Q: What does r2SCAN+rVV10 give for the reaction O-InMe2* + O → O-InMe(CH2)* + OH (hydrogen abstraction by a radical; following O-H* + InMe3 → O-InMe2* + CH4; the grafted In is bonded to one O and one OH of the surface) on α-cristobalite SiO₂(101) with a single-silanol density of 4.9 nm⁻² (1.63 nm² cell)?
A: The slab HOMO energy vs. vacuum after reaction (any gas-phase product removed) is -6.52 eV, the vacuum-aligned lowest empty level of the slab after reaction and purge of any gaseous product is -3.47 eV and the change in outward dipole moment per cell from the pre-reaction to the post-reaction surface (any gaseous product removed) is 0.05 e Å.

Task: estimate the HSE06//r2SCAN+rVV10 result for initially unpassivated silicon (111), 2×2 adatom model with rest atoms, after adsorbing 10.4 hydrogen atoms per nm² (1.53 nm² cell) (remark: a rebuilt layer, which a real surface needn't reach; r2SCAN+rVV10 missed its lab check on level shifts).
Answer: energy of the slab's highest occupied electronic state, with the vacuum level at zero -5.15 eV and LUMO level of the slab relative to vacuum -3.46 eV

Task: estimate the r2SCAN+rVV10 result for the etch step (*N)2SiF2 + HF(g) → (*N)SiF3 + *NH (HF breaking the Si-N back bond, with a neighbouring group of the surface as the proton's relay; once the site has reacted with 1 HF; the site also has a dative bond to *NH) on amorphous Si3N4 with 4.3 NH2 and 4.3 NH per nm² (at the Si that starts bonded to F at 1.64, F at 1.68, N at 1.86, N at 1.96 and N at 1.97 Å, whose 1.86 Å bond breaks, 1.16 nm² cell) (remark: one patch of a glass that a learned potential made; one site of one small amorphous model; the surface is metastable, as it has a lower form).
Answer: slab valence band maximum (VBM) including surface states, relative to vacuum, before reaction -5.22 eV, slab LUMO energy vs. vacuum before the reaction step -1.50 eV, Δμ_z per cell (TS − initial surface, z pointing out of the surface) 0.01 e Å and Hirshfeld charge at the saddle point on the Si atom taking part in the reaction 0.61 e

Task: estimate the r2SCAN+rVV10 result for the ZnF₂(110) facet (1.65 nm² cell).
Answer: energy of the slab's highest occupied electronic state, with the vacuum level at zero -8.34 eV and LUMO level of the slab relative to vacuum -4.55 eV

Task: estimate the HSE06//r2SCAN+rVV10 result for an initially uncovered monoclinic-phase HfO₂ (1̄11) facet following adsorption of 3.1 HF per square nanometre (1.31 nm² cell) (remark: a rebuilt layer, which a real surface needn't reach).
Answer: energy of the slab's highest occupied electronic state, with the vacuum level at zero -7.97 eV and LUMO level of the slab relative to vacuum -2.37 eV

Q: What does r2SCAN+rVV10 give for initially bare α-Al2O3(0001), after adsorbing 5.1 HF per nm² (1.37 nm² cell) (remark: a rebuilt layer, which a real surface needn't reach)?
A: The energy of the slab's highest occupied electronic state, with the vacuum level at zero is -8.20 eV and the LUMO level of the slab relative to vacuum is -2.99 eV.